CdNpMoO6 (P42nm) by r²SCAN+U => fully spin-polarised energy range at the top of the valence band 1.94 eV, fully spin-polarised energy range at the bottom of the conduction band 0.77 eV
AcZnPuO6 (P312) by r²SCAN+U => fully spin-polarised energy range at the top of the valence band 0.01 eV, fully spin-polarised energy range at the bottom of the conduction band 0.24 eV